crystal, symmetry, case, method, result, experiment
rock-salt columbium carbide(001) surface, No. 225, 9.0 Å thick layer, DFT (PBE), surface formation energy 1.43 J/m², NbC (Fm-3m): mean surface energy 2.35 J/m²
Al3Cu2, No. 164, "neutral Al antisite on the Cu site, 30 atoms/cell", DFT (PBE), density of states N(E) averaged over approximately EF ± 0.4 eV 0.321 states/eV per atom, -
AlN, Fm-3m, "C substituting for N, 3.7% C", DFT (PBEsol), a-axis lattice constant 4.053 angstrom; average of the 6 shortest interatomic distances from the doping site 2.027 angstrom; volume change per atom 0.641 %, -
HfZrSi2O8, I-4m2, "Ga substituting for Si (site 1 of 2), 1 in 6", DFT (PBEsol), a-axis lattice constant 6.599 angstrom; c-axis length 6.066 angstrom; average of the 4 shortest interatomic distances from the doping site 1.794 angstrom; volume change per atom 1.864 %, -